Calculated properties

silver (Ag) (Fm-3m, no. 225), pair of substitutional In and Zn atoms on the Ag sublattice, 108-site supercell, 4.13 Å apart, on lattice sites 4.11 Å apart, sharing 4 host neighbours | DFT-r2SCAN | minimum Zn-Ag distance: 2.87 Å | off-center displacement of Zn: 0.02 Å